First-principles data

According to r2SCAN+rVV10, Ta₅Ni₂OsSe₂ (P4mm, #99) (remark: the magnetic order is undecided) has a net magnetic moment μ of 0.12 Bohr magnetons per atom.